Computed values

1. amorphous Ga-Zn oxide (Ga:Zn = 1:5), O atom (neighbours Ga at 1.84 Å (which has 3 O), Zn at 1.92 Å (4 O), Zn at 1.96 Å (4 O); 2.9 Å from the defect) at an O vacancy (charge +1; the missing O was bonded to 1 Ga and 2 Zn; nearest metals Ga at 1.8 Å, Zn at 1.9 Å, Zn at 2.6 Å, Zn at 2.8 Å and Zn at 2.9 Å): DFT (r2SCAN) (remark: a learned potential made the glass; this form is never the stable one in HSE06) Ns↑ − Ns↓ in the atom's PAW sphere 0.005 electrons, l = 1 projected spin population in the atom's PAW augmentation sphere 0.059 electrons
2. W (Im-3m), interstitial O: DFT (r2SCAN) ΔV_rel, 216-site supercell 9.8 Å3, shortest defect–W distance 1.96 Å, QTAIM charge of the O defect atom -1.30 e